DFT results

Formula; Symmetry; Case; Functional; Result
Sr2VGeO6; Fm-3m, #225; +0.75% shear strain between [001] and [110]; DFT-PBEsol; "electronic density of states near the Fermi level (within about 0.2 eV) 0.426 states/eV per atom; electron spin polarization in an energy window around EF 100 %; highest spin magnetic moment among all atomic sites 0.967 Bohr magnetons; E_strain 0.245 meV per atom; shear stress 0.948 GPa"
MgLa2CoCu; P4/mmm, #123; -; SCAN; electronic density of states near the Fermi level (within about 0.2 eV) 0.615 states/eV per atom